formula & space group & theory & remark & formation energy from the elements [eV/atom] \\
\hline
HgInAlTe$_4$ & I$\bar{4}$ & DFT-PBEsol & - & -0.31 \\
CsTlOs$_4$O$_{12}$ & I$\bar{4}$m2 & SevenNet-0 (machine-learned potential) & doubtful & -1.13 \\
GeBi$_2$As$_2$I$_2$ & R$\bar{3}$m & DFT-PBE & doubtful: it includes the strain energy of another functional's geometry & -0.18 \\
YIn3O6 & R3 & DFT-PBEsol & - & -2.14 \\